First-principles data

At the AM05 level, Cu3 V1 Zr2 [R-3m, rhombohedral] shows an E_form of -0.03 eV atom⁻¹.
At the PET-MAD-S 1.6+D3(BJ) (machine-learned potential) level, a sheet of ZrSeHI [R3m] (1 layer) shows an E_form of -1.16 eV atom⁻¹.
At the PBEsol level, filled skutterudite YFe4P12 shows an E_form of -0.74 eV atom⁻¹.
At the PET-OMat-S (machine-learned potential) level, Ni5 V1 [Cmmm, orthorhombic] shows an E_form of -0.17 eV atom⁻¹.
According to r2SCAN, Ca1 La2 Mg5 [I4/mmm, tetragonal] has an E_form of -0.08 eV atom⁻¹.
According to SevenNet-l3i5 (machine-learned potential), CaSb2O4 [C2/m] (remark: doubtful: it relaxed to a cell whose proportions differ from the given one's by over 8%) has an E_form of -1.79 eV atom⁻¹.
At the HSE06 level, Cu1 Nb1 O3 [P-1, triclinic] (remark: doubtful: it includes the strain energy of another functional's geometry) shows an E_form of -1.99 eV atom⁻¹.
According to SOGGA11, Bi1 Mg4 O12 P2 Sb1 [Amm2, orthorhombic] has an E_form of -1.99 eV atom⁻¹.
According to HSE06, Mo1 O6 Ta1 V1 [P-42_1m, tetragonal] (remark: doubtful: it includes the strain energy of another functional's geometry) has an E_form of -2.42 eV atom⁻¹.
According to HSE06, Br1 Cl1 Pb1 [Pnma, orthorhombic] has an E_form of -1.14 eV atom⁻¹.
According to HSE06, Nb2 O8 Ti1 V1 [Cmmm, orthorhombic] (remark: doubtful: it includes the strain energy of another functional's geometry) has an E_form of -2.83 eV atom⁻¹.
At the SevenNet-0 (machine-learned potential) level, Ba3NbSn2O9 [P-3m1] shows an E_form of -2.43 eV atom⁻¹.
At the r2SCAN+D4+SOC level, Br1 Sb1 Sr2 [I4_1/amd, tetragonal] shows an E_form of -1.81 eV atom⁻¹.
At the PET-OMAD-S (machine-learned potential) level, Al3 Ga3 In1 N7 [Cm, monoclinic] shows an E_form of -0.87 eV atom⁻¹.
According to LDA, Ga6 La2 Ni1 [Fm-3m, cubic] (remark: doubtful: it includes the strain energy of another functional's geometry) has an E_form of -0.59 eV atom⁻¹.
According to PBEsol, Sc8AlInSe2S4 [C2/m] has an E_form of -1.45 eV atom⁻¹.